Simulation summary

Crystal	Symmetry	System	Functional	Work function [eV]
MgZrPd₂	-	film, in (110) orientation,, about 9 Å thick, with Ga for the outermost Mg	PBEsol	4.03
tetragonal CaBi	P4/mmm, No. 123	(110)-oriented surface, 7.9 Å film	r2SCAN+D3(BJ)	3.24
tetragonal LaPtAuSi₂	P4/nmm, No. 129	(100)-oriented surface, 10.8 Å film	r2SCAN	4.11
YbZnPb	-	(10-10) film, about 8 Å thick, with Cd for the outermost Zn	r2SCAN	4.23
tetragonal Y₂Sc₄Sn₃O₂	I4/mmm, No. 139	(101)-oriented surface, 12.8 Å film	HISS	2.96
tetragonal Sc₃Ru₂Al	P4/mmm, No. 123	(101)-oriented surface, 12.3 Å film	PBEsol	3.80
tetragonal BaMn₂C₂	I4/mmm, No. 139	(100)-oriented surface, 8.9 Å film	PBEsol	3.28
PtAg₂	-	film, in (10-11) orientation,, about 11 Å thick ({511} on the underlying cubic axes), with Cu for the outermost Ag	r2SCAN	4.80
Ta4CoSi	P4/mcc	(101) surface, 3.9 Å film	HISS	4.31
tetragonal PtPd₅Ag₄	P4/mmm, No. 123	(110)-oriented surface, 5.9 Å film	PBEsol	4.99
tetragonal Sr₂Sc₂Bi₂S	I4/mmm, No. 139	(100)-oriented surface, 12.2 Å film	r2SCAN	2.92
tetragonal CeTiGe	P4/nmm, No. 129	(100)-oriented surface, 4.0 Å film	HSE06	2.89
tetragonal RhPdZnAl	P4mm, No. 99	(110)-oriented surface, 6.4 Å film	HSE12s	4.64
tetragonal CaRu₄Sn₆	I-42m, No. 121	(001)-oriented surface, 14.7 Å film	rMS-RPBEl	4.46
orthorhombic Sc₃Se₂S	Immm, No. 71	(001)-oriented surface, 22.8 Å film	HISS	2.97
orthorhombic V₂AuS₄	Imm2, No. 44	(110)-oriented surface, 15.3 Å film	HSE12s	5.30